Simulation summary

* Ca2MgBeSb2H2 (No. 156), 3 + 3 superlattice: HSE calculated band gap 1.04 eV
* Pb2Hg2S3Se (No. 160): r²SCAN energy of formation -0.35 eV/atom
* RuO2 (ruthenium dioxide) (No. 205): optB88-vdW density of states within about 0.4 eV of the Fermi level 0.549 states/eV per atom
* ZrSeHI, free-standing 2D crystal: HLE17 (remark: doubtful) electron affinity 4.01 eV